DFT results

Within r2SCAN+U, CaNiSe2O6 in P21/m is found to have a mean atomic volume of 12.7 Å³/atom.
K2SrO4 in Ibam was studied in DD-r2SCANH with spin-orbit coupling, where its theoretical band gap equals 6.87 eV.
CsVTeO6 in Ima2 was studied in r2SCAN+U, where its calculated density equals 5.27 g/cm³ and its E_hull (compound itself excluded from the hull) equals -27 meV atom⁻¹.
Within DFT (r2SCAN), FeY in I41/amd is found to have a mean atomic volume of 22.1 Å³/atom.